At the r2SCAN+Gutzwiller level, Ti4MnRu3 [#123] shows a mass enhancement by the Gutzwiller approximation of 1.09, an electronic heat capacity coefficient γ by the Gutzwiller approximation, per formula unit of 8.9 mJ/(mol K²) and a root-mean-square local moment along one axis by the Gutzwiller approximation, on the most magnetic site of 1.69 μB.